Calculated properties

Formula; Space group; System; Functional; Remark; γ_surf [J/m^2]
Hf2TiCN2; I4/mmm; (001) surface, 20.6 Å film; DFT-LDA; doubtful: it includes the strain energy of another functional's geometry; 1.39